First-principles data

WC predicts that Pd<sub>3</sub>In<sub>2</sub>Sn<sub>3</sub> (#166) has a volume of 20.3 Å³ per atom.